Calculated properties

At the r²SCAN level, LiBaI2Br (Cmcm) shows a formation energy of -1.90 eV per atom. At the GGA-PBEsol level, Ni22ZnB6 (nickel zinc boride) (Fm-3m) shows a formation energy of -0.24 eV per atom. According to r²SCAN, Cs2Pt (P63/mmc) (no spin) has a formation energy of -0.08 eV per atom. At the r²SCAN level, CsMnFeN2 (cesium manganese iron nitride) (Cmme) shows a formation energy of -0.32 eV per atom.